{"compound": "TiCl4 on an otherwise clean Pd(111) surface", "system": "molecularly adsorbed at 0.95 per nm²", "method": "rev-vdW-DF2", "shortest Ti-Pd bond length between adsorbate and surface [angstrom]": 2.29}